## amorphous Ga-Zn oxide (Ga:Zn = 5:1), O atom (bonded to 2 Ga and 2 Zn; 3.89 Å from the defect) at an O vacancy with one H 2.0 Å away (charge -1; as H on metal; the missing O was bonded to 3 Ga; the metals nearest to the vacant site are Ga at 1.2 Å, Ga at 1.5 Å, Ga at 2.9 Å, Ga at 3.3 Å and Ga at 3.5 Å)
DFT-r2SCAN results
remark: such values missed their lab check; a learned potential made the glass; metals trap two of the electrons; includes a lasting rearrangement of the glass
C_Q (e²qQ/h) of ¹⁷O: 4.54 MHz
electric field gradient asymmetry parameter: 0.70

## amorphous In-Ga-Zn-O (In:Ga:Zn = 3:2:1), O atom (bonded to 3 In; 2.77 Å from the defect) at an O vacancy (charge +2; the missing O was bonded to 2 In, 1 Ga and 1 Zn; nearest metals In at 2.5 Å, Zn at 2.5 Å, In at 2.6 Å, Ga at 3.1 Å and Ga at 3.1 Å)
HSE06 on r2SCAN geometries results
remark: such values missed their lab check; a learned potential made the glass
C_Q (e²qQ/h) of ¹⁷O: 5.56 MHz

## amorphous In-Ga-Zn-O (In:Ga:Zn = 1:4:1), O atom (bonded to 1 In and 2 Ga; 3.71 Å from the defect) at interstitial H (charge -1; as a hydroxyl; nearest metals Ga at 2.5 Å, Zn at 2.7 Å, In at 2.7 Å, Ga at 3.0 Å and In at 3.0 Å)
DFT-r2SCAN results
remark: such values missed their lab check; a learned potential made the glass; it may ionize in a larger cell; metals trap two of the electrons, and in HSE06 such forms are almost never as stable as charge +1; includes a lasting rearrangement of the glass
C_Q (e²qQ/h) of ¹⁷O: 5.26 MHz
electric field gradient asymmetry parameter: 0.75